First-principles data

## orthorhombic BaPtInSn₂ (Imm2, #44), (001)-plane biaxial strain: +0.8%
r2SCAN meta-GGA results
remark: without LO-TO splitting
highest phonon wavenumber at q = 0 (without LO–TO splitting): 169 cm^-1

## rhombohedral La₂CoNiO₆ (R3̄, #148)
DFT (PBEsol) results
remark: doubtful; without LO-TO splitting
highest phonon wavenumber at q = 0 (without LO–TO splitting): 564 cm^-1

## orthorhombic Cs₃TaS₂Se₂ (Fmm2, #42), ε_biax = +2% in the (001) plane, all other strains zero
HSE06 hybrid DFT results
remark: without LO-TO splitting
highest phonon wavenumber at q = 0 (without LO–TO splitting): 435 cm^-1

## rhombohedral AgAl₄ (R3̄m, #166), uniaxial [112̄0] strain of +2%, laterally clamped
EAM (force field) results
remark: without LO-TO splitting
highest phonon wavenumber at q = 0 (without LO–TO splitting): 278 cm^-1

## monoclinic InAl₂P₂Bi (Cm, #8)
PET-OMAD-S (machine-learned potential) results
remark: without LO-TO splitting
highest phonon wavenumber at q = 0 (without LO–TO splitting): 428 cm^-1

## B2 RuAl (Pm3̄m, #221)
CHGNet 0.3.0 (machine-learned potential) results
remark: without LO-TO splitting
highest phonon wavenumber at q = 0 (without LO–TO splitting): 164 cm^-1

## monoclinic BaMg₂Sb₂ (C2/c, #15)
r2SCAN meta-GGA results
remark: without LO-TO splitting
highest phonon wavenumber at q = 0 (without LO–TO splitting): 289 cm^-1

## KCd2InSe2S2 (Fmm2)
r2SCAN meta-GGA results
remark: without LO-TO splitting
highest phonon wavenumber at q = 0 (without LO–TO splitting): 322 cm^-1